Simulation summary

With DFT (PBEsol), we obtain for the point defect Pb_Ta in tantalum molybdenum nitride (TaMoN) [P4/nmm, no. 129] (1 of 8 replaced) a substitutional energy of 6.08 eV.

Calculations on the point defect S_Sb in Ba4SbBiO [I4mm, no. 107] (1 of 5 replaced) with r2SCAN meta-GGA (remark: doubtful) yield a substitutional energy of -0.57 eV.

Calculations on the point defect In_Pt in fluorite-type PtAl2 [Fm-3m, no. 225] (1 of 16 replaced) with r2SCAN meta-GGA (remark: doubtful) yield a substitutional energy of 3.11 eV.

With r2SCAN-L, we obtain for Cd substituting for Si (12-fold site) in C49 TiSi2 [Cmcm] (1 in 20) (remark: doubtful: it includes the strain energy of another functional's geometry) a substitutional energy of 1.45 eV.

With mBEEF, we obtain for the point defect Ir_In in beta-W-type Nb3In (1 of 8 replaced) (remark: doubtful: it includes the strain energy of another functional's geometry) a substitutional energy of -1.67 eV.

Calculations on the point defect Sc_Hf in Hf2MnPd9 intermetallic [P4/mmm, no. 123] (1 of 4 replaced) with PET-OMat-S (machine-learned potential) yield a substitutional energy of 0.17 eV.

With N12, we obtain for the point defect Cd_Ga (site 1 of 3) in FeGa intermetallic [R-3m, no. 166] (1 of 13 replaced) (remark: doubtful: it includes the strain energy of another functional's geometry) a substitutional energy of 2.60 eV.

Calculations on Si substituting for Al (site 4 of 4) in Ta2NbAl9 [I4/mmm] (1 in 36) with r2SCAN+rVV10 (remark: doubtful: it includes the strain energy of another functional's geometry) yield a substitutional energy of 0.46 eV.

With SOGGA, we obtain for the point defect Ta_Nb (site 1 of 2) in hafnium niobium carbide (Hf2Nb3C5) [C2/m, no. 12] (1 of 9 replaced) (remark: doubtful: it includes the strain energy of another functional's geometry) a substitutional energy of -0.17 eV.

With DFT-LDA, we obtain for the point defect C_P (site 4 of 6) in Ga5Al3P6As2 [Cm, no. 8] (1 of 12 replaced) (remark: doubtful: it includes the strain energy of another functional's geometry) a substitutional energy of 2.94 eV.

With MACE-MPA-0+D3(BJ) (machine-learned potential), we obtain for Ca substituting for Na in KNaTa2O6 [Fm-3m] (1 in 4) a substitutional energy of -2.34 eV.

Calculations on the point defect Ru_Ir in Ir2CuZn5 intermetallic [I4/mmm, no. 139] (1 of 8 replaced) with r2SCAN meta-GGA yield a substitutional energy of 0.32 eV.

With r2SCAN+SOC, we obtain for P substituting for Te (site 3 of 3) in Sr2GeTe4 [Ama2] (1 in 16) (remark: doubtful: it includes the strain energy of another functional's geometry) a substitutional energy of 1.96 eV.

With r2SCAN+rVV10, we obtain for the point defect Fe_W in alpha-WC (1 of 18 replaced) (remark: doubtful: it includes the strain energy of another functional's geometry) a substitutional energy of 2.59 eV.

With r2SCAN+rVV10, we obtain for Fe substituting for Ru (8-fold site) in V4Ru3Co [P4/mmm] (1 in 12) a substitutional energy of 0.37 eV.

Calculations on the point defect O_F (7-fold site) in strontium silver fluoride (SrAg6F8) [R-3, no. 148] (1 of 24 replaced) with r2SCAN meta-GGA yield a substitutional energy of 2.65 eV.